DFT results

HSE06 run on monoclinic thulium oxide (remark: 4f levels left out) finished: calculated lowest direct bandgap = 6.07 eV; vs measured: Tm2O3 (Ia-3): band gap = 5.4 eV
r2SCAN run on ilmenite magnesium titanate finished: calculated lowest direct bandgap = 4.08 eV; vs measured: band gap = 3.7 eV (geikielite)
HSE06 run on monoclinic strontium calcium magnesium silicide Sr₂CaMgSi₂ in P2₁/m finished: calculated lowest direct bandgap = 0.42 eV
r²SCAN+U run on MnMoO4 in F-43m finished: calculated lowest direct bandgap = 3.57 eV
HSE06 run on HfBr2F2 in P4/mmm finished: calculated lowest direct bandgap = 3.92 eV
HSE06 run on Zr3Ni4Sb2As2 in I-42m finished: calculated lowest direct bandgap = 1.36 eV
HSE06 run on orthorhombic Ra-Ca-Bi compound RaCa₂Bi₂ in Pnma finished: calculated lowest direct bandgap = 1.26 eV
HSE06 run on orthorhombic strontium calcium bromide Sr₂CaBr₆ in Pnnm finished: calculated lowest direct bandgap = 5.82 eV
HSE06 run on orthorhombic potassium lanthanum antimonide K₆LaSb₃ in Cmc2₁ finished: calculated lowest direct bandgap = 1.68 eV
r²SCAN+rVV10 run on triclinic AlSi₂O₆H in P1̄ finished: calculated lowest direct bandgap = 6.49 eV
HSE06 run on rhombohedral YBS₃ in R3̄c finished: calculated lowest direct bandgap = 3.40 eV
r²SCAN+rVV10 run on trigonal Ac₂Rb₂SeS₃ in P3m1 finished: calculated lowest direct bandgap = 3.10 eV
HSE06 run on orthorhombic BaTlO₂Br in Cmcm finished: calculated lowest direct bandgap = 1.84 eV, crystallographic density Dx = 7.06 g cm⁻³, energy relative to competing phases = 34 meV per atom
PBE run on orthorhombic rubidium gadolinium sulfide Rb₅GdS₄ in Pmmn finished: calculated lowest direct bandgap = 2.21 eV
r²SCAN+U run on monoclinic Mn₃O₆H₂ in C2 finished: calculated lowest direct bandgap = 0.36 eV
HSE06 run on monoclinic lutetium copper selenide LuCuSe₂ in P2/m finished: calculated lowest direct bandgap = 1.99 eV
HSE06 run on rhombohedral strontium aluminum germanide Sr₁₄Al₈Ge₃ in R3̄ finished: calculated lowest direct bandgap = 0.34 eV
HSE06 run on CaHgO2 in R-3m finished: calculated lowest direct bandgap = 4.21 eV
r²SCAN+U run on orthorhombic cobalt orthosilicate in Pmn2₁ finished: calculated lowest direct bandgap = 3.25 eV
r2SCAN run on tetragonal CuAgLaBaO₄ in P4mm finished: calculated lowest direct bandgap = 1.30 eV
HSE06 run on Li3ScTiS5 in Cm finished: calculated lowest direct bandgap = 1.41 eV
HSE06 run on orthorhombic Hf₂YbO₄S in Cmcm finished: calculated lowest direct bandgap = 1.64 eV
HSE06 run on FrTlY2Te4 in P2/m finished: calculated lowest direct bandgap = 1.85 eV
HSE06 run on LiMn2BO4 in I-42m finished: calculated lowest direct bandgap = 4.42 eV